First-principles data

When the etch step (*Ge)(*GeF)2GeF + MeOH(g) → (*Ge)(*GeF)2Ge(OCH3) + HF(g) (MeOH replacing F) on (110) surface of germanium with one F atop every top-layer Ge atom (1.36 nm² supercell) is calculated with r2SCAN+rVV10, the d(Ge–O) of the new bond in the product is 1.77 Å.